Simulation summary

orthorhombic Sr$_{4}$ZrCr$_{3}$O$_{12}$ in No. 65 by PBE+U => magnetic moment per atom 0.3 μB/atom
tetragonal Fe$_{3}$Pt$_{2}$ in No. 123, spins alternating (110) planes by DFT-PBEsol => magnetic moment per atom 0.0 μB/atom